Formula, System, Functional, Remark, Result
bond scission of adsorbed COOH that gives COH* and O* on molybdenum (321), -, harmonic transition-state theory on r2SCAN+rVV10//rev-vdW-DF2, the same calculation in rev-vdW-DF2 missed its lab check on barriers, "log10 of the forward rate constant in s⁻¹ (200 °C) 6.7; log10 of the forward rate constant in s⁻¹ (300 °C) 7.7; log10 of the forward rate constant in s⁻¹ (400 °C) 8.5; log10 of the backward rate constant in s⁻¹ (300 °C, per site at unit coverages) -4.2"
reaction RhCp(CO)* → Rh(CO)* + (Cp)* on Rh(111), -, harmonic transition-state theory on r2SCAN+rVV10//rev-vdW-DF2, the same calculation in rev-vdW-DF2 missed its lab check on barriers; DFT didn't follow the whole path; the slab's lower magnetic state isn't used, "log10 of the forward rate constant in s⁻¹ (200 °C) 4.4; log10 of the forward rate constant in s⁻¹ (300 °C) 6.0; log10 of the forward rate constant in s⁻¹ (400 °C) 7.1; log10 of the backward rate constant in s⁻¹ (300 °C, per site at unit coverages) 5.6"
bond scission of adsorbed NHN that gives N2* and H* on ruthenium (10-15), -, harmonic transition-state theory on optB88-vdW//rev-vdW-DF2, the same calculation in rev-vdW-DF2 missed its lab check on barriers, "log10 of the forward rate constant in s⁻¹ (200 °C) 3.3; log10 of the forward rate constant in s⁻¹ (300 °C) 5.1; log10 of the forward rate constant in s⁻¹ (400 °C) 6.3; log10 of the backward rate constant in s⁻¹ (300 °C, per site at unit coverages) 1.6"
SiBr4* dissociation into SiBr3* and Br* on the Si-terminated C49-TiSi2(021) surface (a < c < b), -, harmonic transition-state theory on optB88-vdW//rev-vdW-DF2, the same calculation in rev-vdW-DF2 missed its lab check on barriers, "log10 of the forward rate constant in s⁻¹ (200 °C) 10.8; log10 of the forward rate constant in s⁻¹ (300 °C) 11.2; log10 of the forward rate constant in s⁻¹ (400 °C) 11.5; log10 of the backward rate constant in s⁻¹ (300 °C, per site at unit coverages) -0.7; log10 of the reaction probability per collision from the gas (300 °C) -0.9"
reaction Ir(acac)3* + H* → Ir(acac)2* + Hacac* on Ir(211), "Hacac: acetylacetone (enol), acac: acetylacetonate", harmonic transition-state theory on rev-vdW-DF2, "this method missed its lab check on barriers; the path may rise further; only an estimate, as no saddle converged", "log10 of the forward rate constant in s⁻¹ (200 °C, per site at unit coverages) -7.9; log10 of the forward rate constant in s⁻¹ (300 °C, per site at unit coverages) -4.0; log10 of the forward rate constant in s⁻¹ (400 °C, per site at unit coverages) -1.3; log10 of the backward rate constant in s⁻¹ (300 °C, per site at unit coverages) -28.2"
adsorbed RuH2 + adsorbed H → adsorbed RuH + adsorbed H2 on Ru/Si-terminated CsCl-type RuSi(110), -, harmonic transition-state theory on rev-vdW-DF2, "this method missed its lab check on barriers; the path may rise further; only an estimate, as no saddle converged", "log10 of the forward rate constant in s⁻¹ (200 °C, per site at unit coverages) 6.4; log10 of the forward rate constant in s⁻¹ (300 °C, per site at unit coverages) 7.5; log10 of the forward rate constant in s⁻¹ (400 °C, per site at unit coverages) 8.2; log10 of the backward rate constant in s⁻¹ (300 °C, per site at unit coverages) 12.1"
bond scission of adsorbed CHCOH that gives CCOH* and H* on copper (111), -, harmonic transition-state theory on r2SCAN+rVV10//rev-vdW-DF2, the same calculation in rev-vdW-DF2 missed its lab check on barriers, "log10 of the forward rate constant in s⁻¹ (200 °C) -4.3; log10 of the forward rate constant in s⁻¹ (300 °C) -1.2; log10 of the forward rate constant in s⁻¹ (400 °C) 1.0; log10 of the backward rate constant in s⁻¹ (300 °C, per site at unit coverages) 4.4; log10 of the reaction probability per collision from the gas (300 °C) 0.0"
Mo(NH2)Cl3* dissociation to Mo(NH2)Cl2* and Cl* on the Mo/N termination of β-Mo2N(001), -, harmonic transition-state theory on optB88-vdW//rev-vdW-DF2, the same calculation in rev-vdW-DF2 missed its lab check on barriers, "log10 of the forward rate constant in s⁻¹ (200 °C) 8.4; log10 of the forward rate constant in s⁻¹ (300 °C) 9.2; log10 of the forward rate constant in s⁻¹ (400 °C) 9.7; log10 of the backward rate constant in s⁻¹ (300 °C, per site at unit coverages) 9.4"
AlH(CH3)2Cl* dissociation to AlH(CH3)2* + Cl* on the Al3Sc(111) surface exposing both Al and Sc, -, harmonic transition-state theory on optB88-vdW//rev-vdW-DF2, "the same calculation in rev-vdW-DF2 missed its lab check on barriers; no saddle, as the path falls straight to the products", "log10 of the forward rate constant in s⁻¹ (200 °C) 9.7; log10 of the forward rate constant in s⁻¹ (300 °C) 10.1; log10 of the forward rate constant in s⁻¹ (400 °C) 10.3; log10 of the backward rate constant in s⁻¹ (300 °C, per site at unit coverages) 9.8"
dissociation of adsorbed SiH3N(CH3)2 into SiH2N(CH3)2* and H* on Si-terminated NbSi2(10-12), -, harmonic transition-state theory on optB88-vdW//rev-vdW-DF2, the same calculation in rev-vdW-DF2 missed its lab check on barriers; it probably has a faster way to split, "log10 of the forward rate constant in s⁻¹ (200 °C) 12.8; log10 of the forward rate constant in s⁻¹ (300 °C) 12.9; log10 of the forward rate constant in s⁻¹ (400 °C) 13.0; log10 of the backward rate constant in s⁻¹ (300 °C, per site at unit coverages) 7.7; log10 of the reaction probability per collision from the gas (300 °C) 0.0"
reaction Al(Me-amd)(CH3)* → Al(CH3)* + Me-amd* on Al-terminated RuAl(100), "Me-amd: N,N'-dimethylacetamidinate", harmonic transition-state theory on rev-vdW-DF2, this method missed its lab check on barriers, "log10 of the forward rate constant in s⁻¹ (200 °C) 6.8; log10 of the forward rate constant in s⁻¹ (300 °C) 8.1; log10 of the forward rate constant in s⁻¹ (400 °C) 9.1; log10 of the backward rate constant in s⁻¹ (300 °C, per site at unit coverages) 10.7"
dissociation of adsorbed HF into adsorbed F and H on Si-terminated hexagonal MoSi2(10-11), -, harmonic transition-state theory on r2SCAN+rVV10//rev-vdW-DF2, the same calculation in rev-vdW-DF2 missed its lab check on barriers, "log10 of the forward rate constant in s⁻¹ (200 °C) 9.0; log10 of the forward rate constant in s⁻¹ (300 °C) 9.4; log10 of the forward rate constant in s⁻¹ (400 °C) 9.7; log10 of the backward rate constant in s⁻¹ (300 °C, per site at unit coverages) -3.8; log10 of the reaction probability per collision from the gas (300 °C) -2.3"